Calculated properties

GGA-PBEsol predicts that Co2Rh2CuB2 (Cmmm) has an E_form of -0.17 eV per atom.

r²SCAN gives rhombohedral Sn₂SbCl (R3̄m, No. 166) an E_form of -0.31 eV per atom.

r²SCAN gives tetragonal Ca₂SnH₂ (I4/mmm, No. 139) an E_form of -0.70 eV per atom.

optB86b-vdW gives monoclinic NbSe₂Cl₂ (C2/m, No. 12) an E_form of -1.06 eV per atom.

r2SCAN+rVV10 predicts that orthorhombic PbLaCuS₃ (Cmcm, No. 63) has an E_form of -1.31 eV per atom.

r²SCAN predicts that tetragonal LaZnIn₃ (I4mm, No. 107) has an E_form of -0.47 eV per atom.

r2SCAN+rVV10 gives monoclinic RbF₂ (C2/m, No. 12) an E_form of -2.03 eV per atom.

r²SCAN predicts that rhombohedral Rb₂LiGaF₆ (R3̄m, No. 166) has an E_form of -3.10 eV per atom.

r²SCAN predicts that monoclinic ZnAl₂As₄ (P2₁, No. 4) has an E_form of -0.42 eV per atom.

r2SCAN+rVV10 predicts that orthorhombic LiPH₂ (Imm2, No. 44) has an E_form of -0.19 eV per atom.

r2SCAN+rVV10 gives monoclinic niobium diphosphide (C2/m, No. 12) an E_form of -0.79 eV per atom.

GGA-PBEsol predicts that orthorhombic LiInGa (Pmma, No. 51) has an E_form of -0.20 eV per atom.

r²SCAN predicts that YCu4In (F-43m) has an E_form of -0.30 eV per atom.

r²SCAN predicts that monoclinic PtSi₂P₂ (P2₁, No. 4) has an E_form of -0.47 eV per atom.

GGA-PBEsol gives rhombohedral Ni₃CdTlS₂ (R3̄m, No. 166) an E_form of -0.36 eV per atom.

r²SCAN gives RaZn2 (P6/mmm) an E_form of -0.12 eV per atom.

GGA-PBEsol predicts that inverse perovskite Ti₃InN has an E_form of -0.98 eV per atom.

r²SCAN predicts that Li2BaTa2O7 (I4/mmm) has an E_form of -3.03 eV per atom.

r2SCAN+rVV10 predicts that trigonal BiPoI (P3m1, No. 156) has an E_form of -0.36 eV per atom.

r²SCAN gives orthorhombic LiNiZn (Cmmm, No. 65) an E_form of -0.14 eV per atom.

When BaO2 (I4/mmm) is measured, the formation enthalpy is -634 kJ/mol, or -2.19 eV/atom (298 K). HSE gives CaC2-type barium dioxide an E_form of -1.91 eV per atom.

HSE predicts that trigonal LiZr₃PO₅ (P3m1, No. 156) has an E_form of -2.81 eV per atom.

r²SCAN predicts that orthorhombic Re₄Tc (Cmcm, No. 63) has an E_form of 0.00 eV per atom.

r²SCAN predicts that orthorhombic Ga₁₂P₁₀Se₂S (Imm2, No. 44) has an E_form of -0.57 eV per atom.